First-principles data

rhombohedral La4PdAgAu2 (R-3m) by r²SCAN => states at the Fermi level 0.88 per eV per atom
monoclinic ordered La3PTe0.5Se1.5 (C2/m) by r2SCAN+rVV10 => states at the Fermi level 0.39 per eV per atom
tetragonal Ca2MnPd5Cu2 (P4/mbm) by r²SCAN => states at the Fermi level 0.27 per eV per atom
Ca2FeIr3Si4 (P-4m2) by r²SCAN => states at the Fermi level 0.53 per eV per atom
SrYGe3 (Cmcm) by r²SCAN => states at the Fermi level 0.43 per eV per atom
orthorhombic SrZn2GaGe (Imm2) by r²SCAN => states at the Fermi level 0.20 per eV per atom
triclinic Pd2Cu13 (P-1) by r²SCAN => states at the Fermi level 0.32 per eV per atom
LaGaAl3 (I4mm) by r²SCAN => states at the Fermi level 0.50 per eV per atom